Simulation summary

Q: What does PET-OMat-S (machine-learned potential) give for B_Co^0 in Co4ScMgB4 (P4/mmm) (40 atoms per supercell, pure elements as reference)?
A: The defect formation energy is 1.62 eV.